DFT results

## cubic HfO3Sr [Pm-3m, #221], pressure: 4.5 GPa
MACE-MPA-0 (machine-learned potential) results
isotropic shear modulus μ (Hill approximation): 104.1 GPa
Young's modulus (Voigt–Reuss–Hill average): 262.4 GPa
elastic constant C11: 371.2 GPa
elastic constant C12: 88.39 GPa
elastic constant C44: 84.63 GPa
ν_VRH: 0.261
experiment: HfO3Sr (orthorhombic perovskite, Pnma) at ambient pressure: shear modulus 87.9 GPa (ceramic, 298 K, 91% dense, ultrasonic pulse-echo); HfO3Sr (perovskite, Pnma) at ambient pressure: Young's modulus 220 GPa (polycrystal, 91% dense)

## cubic CdZn3Te4 (cadmium zinc telluride) [P-43m, #215]
SevenNet-l3i5 (machine-learned potential) results
isotropic shear modulus μ (Hill approximation): 17.28 GPa
Young's modulus (Voigt–Reuss–Hill average): 45.56 GPa
elastic constant C11: 54.95 GPa
elastic constant C12: 35.26 GPa
elastic constant C44: 25.17 GPa
ν_VRH: 0.319

## chalcopyrite AlCuTe2
GGA-PBEsol results
isotropic shear modulus μ (Hill approximation): 25.63 GPa
Young's modulus (Voigt–Reuss–Hill average): 67.01 GPa
elastic constant C11: 80.15 GPa
elastic constant C12: 46.38 GPa
elastic constant C13: 47.12 GPa

## cubic La-Tl compound LaTl3 [Pm-3m, #221], keeping the LaIn3 lattice
PET-OMat-S (machine-learned potential) results
isotropic shear modulus μ (Hill approximation): 23.65 GPa
Young's modulus (Voigt–Reuss–Hill average): 62.53 GPa
elastic constant C11: 79.19 GPa
elastic constant C12: 48.21 GPa
elastic constant C44: 31.40 GPa

## trigonal MgZn5O6 (magnesium zinc oxide) [P3m1, #156]
MACE-MPA-0 (machine-learned potential) results
isotropic shear modulus μ (Hill approximation): 41.24 GPa
Young's modulus (Voigt–Reuss–Hill average): 111.9 GPa
elastic constant C11: 191.6 GPa
elastic constant C12: 110.1 GPa
elastic constant C13: 92.39 GPa
elastic constant C33: 192.8 GPa

## tetragonal LiO6Si2Y [P4/mmm, #123], pressure: 4 GPa
GGA-PBEsol results
isotropic shear modulus μ (Hill approximation): 153.7 GPa
Young's modulus (Voigt–Reuss–Hill average): 384.5 GPa
elastic constant C11: 431.5 GPa
elastic constant C12: 154.9 GPa
elastic constant C13: 190.2 GPa

## rock-salt TlCl [Fm-3m]
PET-MAD-S 1.6 (machine-learned potential) results
isotropic shear modulus μ (Hill approximation): 5.72 GPa
Young's modulus (Voigt–Reuss–Hill average): 15.72 GPa
energy relative to the CsCl-type phase: 9.16 meV atom⁻¹
ν_VRH: 0.374
experiment: TlCl (CsCl type, Pm-3m): Poisson's ratio 0.324 (298 K, Hill average from single-crystal constants, ultrasonic pulse); TlCl (Pm-3m): shear modulus 9.3 GPa, Young's modulus 24 GPa

## AlBP2 [P3m1]
GGA-PBE results
isotropic shear modulus μ (Hill approximation): 71.24 GPa
Young's modulus (Voigt–Reuss–Hill average): 173.5 GPa
elastic constant C11: 192.5 GPa
elastic constant C12: 45.17 GPa
elastic constant C13: 42.70 GPa